crystal & space group & system & lab value & theory & result \\
\hline
SrSbAsO6 & P312 & neutral O vacancy, 27-site supercell & - & HSE & theoretical largest energy gap near the Fermi level 3.554 eV; theoretical E_gap (HOMO-LUMO) 3.554 eV \\
beryllium vanadium oxide BeV2O6 & C2 & neutral interstitial Be, 36-site supercell & - & HSE & theoretical largest energy gap near the Fermi level 2.495 eV; theoretical E_gap (HOMO-LUMO) 2.495 eV; M_tot per cell 2 μ_B \\
stannite HgCu2GeS4 & - & - & HgCu2GeS4 (high-temperature orthorhombic, Pmn21): band gap 1.6 eV & HSE & theoretical largest energy gap near the Fermi level 1.087 eV; theoretical E_gap (HOMO-LUMO) 1.087 eV \\
cadmium aluminum telluride CdAl2Te4 & P-42m & - & - & HSE & theoretical largest energy gap near the Fermi level 2.229 eV; theoretical E_gap (HOMO-LUMO) 2.229 eV \\